A Ga atom (bonded to 5 O; 3.32 Å from the defect) at an O vacancy (charge +2; the missing O was bonded to 3 In and 1 Ga; nearest metals Ga at 2.1 Å, In at 2.2 Å, In at 2.6 Å, In at 2.6 Å and Ga at 3.3 Å) in amorphous In-Ga-O with In:Ga = 2:1 was studied in HSE06 on r2SCAN geometries (remark: such values missed their lab check; a learned potential made the glass), where its NQCC C_Q for Ga-71 equals -9.7 MHz.